1. phosphorus substituting for silicon with added hydrogen close to the interface of SiO2 with the (0001) and (000-1) faces of 4H-SiC, 0.8 Å into the 4H-SiC from interface 1, the Si face, (0001), of 4H-SiC against SiO2: HSE06 (remark: one site in one model; this method missed its lab check) E_t − E_v (+2/+1), 4H-SiC 0.94 eV